{"compound": "amorphous Al76La24 oxide", "method": "r²SCAN+rVV10", "remark": "a learned potential made the glass", "density [g/cm^3]": 4.124, "tensile modulus [GPa]": 115, "mean cation coordination number": 5.08, "average bond distance [Å]": 2.043, "formation energy [eV per atom]": -3.37}
{"compound": "amorphous Si-Ti-O (cation ratio Si:Ti = 80:20)", "method": "r²SCAN+rVV10", "remark": "a learned potential made the glass", "density [g/cm^3]": 2.435, "tensile modulus [GPa]": 63.6, "mean cation coordination number": 4.07, "average bond distance [Å]": 1.665, "formation energy [eV per atom]": -3.02}
{"compound": "amorphous SiBaMgON (25.6 at.% Si, 12.1 at.% Ba, 5.6 at.% Mg, 32.3 at.% O and 24.4 at.% N)", "method": "r²SCAN with HSE06's shift", "remark": "a learned potential made the glass", "calculated Tauc gap [eV]": 4.23, "n (λ = 633 nm)": 1.828}
{"compound": "amorphous La59Al22Ti11Nb8 oxide", "method": "r²SCAN+rVV10", "remark": "a learned potential made the glass", "density [g/cm^3]": 5.433, "tensile modulus [GPa]": 91.9, "mean cation coordination number": 6.12, "average bond distance [Å]": 2.295, "formation energy [eV per atom]": -3.54}
{"compound": "amorphous Al36Hf36Ti28 oxide", "method": "r²SCAN with HSE06's shift", "remark": "a learned potential made the glass", "calculated Tauc gap [eV]": 4.25, "n (λ = 633 nm)": 2.077}
{"compound": "amorphous zinc indium tin gallium oxide (In/(Zn+In+Sn+Ga) = 0.24, Sn/(Zn+In+Sn+Ga) = 0.23, Ga/(Zn+In+Sn+Ga) = 0.22)", "method": "r²SCAN with HSE06's shift", "remark": "a learned potential made the glass", "n (λ = 633 nm)": 2.056}
{"compound": "amorphous aluminum silicon magnesium oxide (Si/(Al+Si+Mg) = 0.37, Mg/(Al+Si+Mg) = 0.26)", "method": "r²SCAN+rVV10", "remark": "a learned potential made the glass", "density [g/cm^3]": 2.832, "tensile modulus [GPa]": 105, "mean cation coordination number": 4.40, "average bond distance [Å]": 1.816, "formation energy [eV per atom]": -3.07}
{"compound": "amorphous Ge–Sb–Te (16 at.% Ge, 22 at.% Sb and 62 at.% Te)", "method": "r²SCAN+rVV10", "remark": "a learned potential made the glass", "density [g/cm^3]": 5.731, "tensile modulus [GPa]": 22.6, "average coordination number Z": 2.73, "average bond distance [Å]": 2.831, "formation energy [eV per atom]": 0.0281}
{"compound": "amorphous Si₀.₈₈₁N₀.₁₁₉:H (41 at.% H, 1.725 g/cc)", "method": "DFT (r2SCAN)", "remark": "a learned potential made the glass", "εs": 8.87}
{"compound": "amorphous Zr89Hf11 oxide", "method": "r²SCAN+rVV10", "remark": "a learned potential made the glass", "density [g/cm^3]": 5.925, "tensile modulus [GPa]": 134, "mean cation coordination number": 6.39, "average bond distance [Å]": 2.120, "formation energy [eV per atom]": -3.66}
{"compound": "amorphous hafnium lanthanum silicon yttrium oxide (La/(Hf+La+Si+Y) = 0.17, Si/(Hf+La+Si+Y) = 0.17, Y/(Hf+La+Si+Y) = 0.1)", "method": "r²SCAN+rVV10", "remark": "a learned potential made the glass", "density [g/cm^3]": 7.287, "tensile modulus [GPa]": 118, "mean cation coordination number": 6.09, "average bond distance [Å]": 2.157, "formation energy [eV per atom]": -3.64}
{"compound": "amorphous SiAlON (27 at.% Si, 10.5 at.% Al, 48.1 at.% O and 14.4 at.% N)", "method": "DFT (r2SCAN)", "remark": "a learned potential made the glass", "εs": 6.00}
{"compound": "amorphous Ge–As–Sb–Se (23 at.% Ge, 18 at.% As, 18 at.% Sb and 41 at.% Se)", "method": "r²SCAN with HSE06's shift", "remark": "a learned potential made the glass; this method failed a lab check: Tauc gap, between like materials", "calculated Tauc gap [eV]": 0.892}
{"compound": "amorphous aluminum silicon oxide (Si/(Al+Si) = 0.34)", "method": "DFT (r2SCAN)", "remark": "a learned potential made the glass", "εs": 7.08}
{"compound": "amorphous tantalum lead oxide (Pb/(Ta+Pb) = 0.23)", "method": "r²SCAN+rVV10", "remark": "a learned potential made the glass", "density [g/cm^3]": 7.772, "tensile modulus [GPa]": 68.7, "mean cation coordination number": 5.70, "average bond distance [Å]": 2.103, "formation energy [eV per atom]": -2.80}
{"compound": "amorphous indium tungsten tin oxide (W/(In+W+Sn) = 0.11, Sn/(In+W+Sn) = 0.06)", "method": "r²SCAN with HSE06's shift", "remark": "a learned potential made the glass", "calculated Tauc gap [eV]": 2.76, "n (λ = 633 nm)": 2.123}